{"compound": "orthorhombic Al1 O8 Sc1 Ta2", "space_group": "Imm2, no. 44", "system": "point defect F_O (site 1 of 4), 1 in 24", "method": "SevenNet-0+D3(BJ) (machine-learned potential)", "substitutional energy [eV]": -0.3}
{"compound": "monoclinic Al1 Ga1 In2 N6 Sc2", "space_group": "C2, no. 5", "method": "SevenNet-l3i5 (machine-learned potential)", "cell volume per atom [A^3/atom]": 11}
{"compound": "monoclinic hafnium zirconate", "space_group": "Pc, no. 7", "method": "PBEsol", "cell volume per atom [A^3/atom]": 11}
{"compound": "orthorhombic Ge4 Sc1 Ta1", "space_group": "F222, no. 22", "system": "(110) surface, 8.9 Å film", "method": "LDA", "DOS within ~0.2 eV of EF [states/eV per atom]": 0.512}